Simulation summary

Formula  Space group  System  Functional  Remark  Result
Mg9LaGa3  P-1  -  DFT (r2SCAN)  -  unit cell dimension a 5.730 Å; cell parameter along the b axis 7.543 Å; c-axis lattice parameter 7.563 Å
HfPd14Ag  P4/mmm  neutral Pd monovacancy (site 3 of 5), 32-atom cell  DFT (r2SCAN)  -  average DOS within approximately ±0.4 eV of the Fermi level 1.075 states/eV per atom
BaZnGa2Al  I-4m2  neutral Al-on-Ga antisite, 25-atom cell, from the pure elements  PET-OMat-S (machine-learned potential)  -  defect formation energy 0.34 eV
AgCu4Zn5  P4/mmm  -  DFT-PBEsol  -  average DOS within approximately ±0.2 eV of the Fermi level 0.256 states/eV per atom
YScAgCu  -  (110)-oriented film, about 10 Å thick, with La for the outermost Y  DFT (LDA)  -  average DOS within approximately ±0.2 eV of the Fermi level 0.946 states/eV per atom
Pt7Cu2  P-31m  Ni substituting for Cu, 1 in 6  PET-OMat-S (machine-learned potential)  -  ΔE_sub 0.25 eV
AuAlS2(1 0 1) slab  P42/m  16.7 Å film  mTASK  -  valence band maximum below the vacuum level 6.55 eV
MgHfPtZn  F-43m  -  DFT-PBEsol  -  V/N 16.6 Å^3/atom
Mn2Fe4CoNi4Pd  Pmm2  -  hybrid DFT (HSE06)  doubtful: it includes the strain energy of another functional's geometry  Mn2Fe4CoNi5–Mn2Fe4CoPd5 mixing energy (Pmm2 endmembers as reference) -14.03 meV per atom
WMoSeTe3  P3m1  -  TASK  -  calculated width of the largest electronic gap close to EF 0.306 eV; calculated HOMO-LUMO energy gap ΔEHL 0.306 eV
SrTaF7(0 1 0) slab  P21/m  3.6 Å film  DFT (LDA)  doubtful: it includes the strain energy of another functional's geometry  surface energy 0.55 J/m²
MoIrRh3Ni3  P-4m2  -  DFT (r2SCAN)  -  V/N 12.8 Å^3/atom
ordered Cd0.5Hg0.125Zn0.375Se  Cm  -  DFT (r2SCAN)  -  unit cell dimension a 28.70 Å; cell parameter along the b axis 4.199 Å; c-axis lattice parameter 7.291 Å
mercury(II) cyanamide  P21/c  Cu substituting for Hg, 1 in 8  r2SCAN+rVV10  doubtful: a label or description may not fit the structure that was computed  average bond length at the dopant site (2 nearest neighbors) 1.959 Å
IrRh(1 1 0) slab  Pmmn  11.0 Å film  LDA (VWN)  -  average DOS within approximately ±0.2 eV of the Fermi level 1.283 states/eV per atom
double perovskite Ca2FeReO6(0 1 0) slab  -  5.5 Å film  hybrid DFT (HSE06)  -  magnetic moment per atom 0.30 μB per atom
PtPd3Ga4  R3  -  HSEsol  -  average DOS within approximately ±0.4 eV of the Fermi level 0.213 states/eV per atom
NiAg2Al4  I4mm  neutral Al monovacancy (next to 4 Ni), 35-atom cell, from the pure elements  DFT-PBEsol  doubtful  defect formation energy 1.37 eV
Y4ScS4(1 0 0) slab  I4/m  8.4 Å film  DFT-PBEsol  -  surface energy 0.97 J/m²
Sr3AsClBr2  P4/mmm  neutral Cl-on-Br antisite, 28-atom cell, from the pure elements  hybrid DFT (HSE06)  doubtful: it includes the strain energy of another functional's geometry  defect formation energy -0.36 eV
Rh3NiB2  C2/m  neutral Ni monovacancy, 36-atom cell  HSE12s  -  average DOS within approximately ±0.4 eV of the Fermi level 0.421 states/eV per atom
RuPt2Ni2Al5  P4mm  -  DFT-PBEsol  -  ΔEf -0.80 eV atom⁻¹
ScRhSi3  Cmmm  (100) surface, 7.8 Å film  hybrid DFT (HSE06)  -  vacuum work function 4.68 eV
BeZnS2  Pmn21  -  PET-OMat-S (machine-learned potential)  -  V/N 17.1 Å^3/atom